Calculated properties

* MgMo2N4H2 in No. 164, (0001)-oriented surface: r²SCAN+rVV10 ionisation energy 2.1 eV
* CuBS2 in No. 33, (010)-oriented surface: r2SCAN ionisation energy 5.5 eV
* Pd5Au2O8 in No. 2, (103)-oriented surface: r2SCAN ionisation energy 5.7 eV
* MgPt3O6 in No. 65, (021)-oriented surface: r2SCAN ionisation energy 6.0 eV
* PbSn3O8 in No. 71, (100)-oriented surface: r²SCAN+rVV10 ionisation energy 7.7 eV
* Sr2GaNbO6 in No. 225, (311)-oriented surface: r2SCAN ionisation energy 5.4 eV
* RbAu in No. 225, (100)-oriented surface: r2SCAN ionisation energy 5.1 eV
* YOF in No. 85, (121)-oriented surface: r2SCAN ionisation energy 6.2 eV
* CsZr2Ti3NbO13 in No. 2, (100)-oriented surface: r2SCAN ionisation energy 6.2 eV
* Ga2Al7As9 in No. 185, (10-10)-oriented surface: r²SCAN+rVV10 ionisation energy 5.6 eV
* AlGeTaO6 in No. 102, (110)-oriented surface: r2SCAN ionisation energy 7.5 eV
* VF2 in No. 60, (110)-oriented surface: r2SCAN ionisation energy 3.8 eV
* tetragonal WO3 in No. 130, (001)-oriented surface: r²SCAN+U ionisation energy 8.2 eV
* KTaO3 in No. 221, (100)-oriented surface: r2SCAN ionisation energy 4.8 eV
* SrThAsP in No. 109, (100)-oriented surface: r²SCAN+rVV10 ionisation energy 4.0 eV
* Cs2TlAs3P4 in No. 62, (011)-oriented surface: r²SCAN+rVV10 ionisation energy 3.6 eV